Computed values

crystal, space group, case, theory, atomic volume [Å³/atom]
VBaNaF₆, P312, -1% biaxial strain parallel to (0001), DFT (PBEsol), 16.3